Simulation summary

Ca4IrZn (C2/c), (001) surface, 5.5 Å film by HSE06 -> DOS within ~0.2 eV of EF 0.547 states/eV per atom
rhombohedral KSmS2 (#166) by PBEsol -> DOS within ~0.2 eV of EF 2.171 states/eV per atom, Fermi velocity averaged over the Fermi surface 0.506 10⁵ m/s, spin polarisation near the Fermi level 100 %, largest local magnetic moment (spin contribution) 5.229 μB